Computed values

Formula	Space group	Case	Method	Migration barrier for Mg by vacancies along the easiest path, by a learned potential [eV]
Ag2MgO4	I41/a	ion: Mg, by: vacancy, directions: 1	a learned potential (on structures that it relaxed and DFT didn't)	1.57